compound	case	theory	ionization potential [eV]
HfSSe	nanosheet	HSE06 hybrid DFT	6.3